Simulation summary

Within SevenNet-0 (machine-learned potential), YGa4N5 in R-3m is found to have a cell volume per atom of 10.8 Å^3/atom.